tetragonal Sc-Ni-Zn compound Sc₅Ni₄Zn (P4/mmm) by r2SCAN meta-GGA -> volume per atom 16.2 Å³/atom
triclinic Re₂SeTe₃ (P-1), 2D sheet, 2 layers by HSE06+D3 -> avg. NN distance r_NN 2.555 angstrom, out-of-plane distance between the outermost atoms 10.57 angstrom, avg. interlayer spacing 6.866 angstrom